wurtzite gallium nitride, Fe-on-Ga substitution adjacent to a S-on-N substitution (Fe<sub>Ga</sub>–S<sub>N</sub>), charge 0, spin 2, about Cs symmetry, nucleus: Ga with 4 N at 1.91 to 1.97 Å, 3.23 Å from the atom with the most spin, mean of 2 alike | r2SCAN on HSE06 geometries | quadrupole coupling eQVzz/h of ⁶⁹Ga -9.90 MHz | net spin on the atom (in its Voronoi cell) 0.009 electrons